crystal & symmetry & method & E_form [eV atom⁻¹] \\
\hline
In3As2Sb & P-3m1 & r2SCAN & -0.1 \\
Zr3Ta5Si8 & Pm & r2SCAN & -0.6 \\
Y3Cu4Al2 & C2/m & r2SCAN & -0.4 \\
PdNi6 & R-3m & r2SCAN & 0.1 \\